First-principles data

According to HSE06, Sn2NbVO8F2 in Cm has a mean distance from the Sn site to its 8 nearest neighbours of 2.397 Å.
At the HSE06 level, SnAsO4F in C2/m shows a mean distance from the Sn site to its 8 nearest neighbours of 2.369 Å.